wurtzite AlN, substitutional Os on the Al site, charge -2, spin 3/2, about C3v symmetry, nucleus: N with 3 Al at 1.82 Å and 1 Os at 2.10 Å, 2.1 Å from the atom with the most spin / r2SCAN on HSE06 geometries (remark: in a test radical the isotropic part was over 25% off the all-electron value) / a_iso(¹⁴N): 1.62 MHz / dipolar hyperfine coupling T of ¹⁴N (A∥ = A_iso + 2T): -0.80 MHz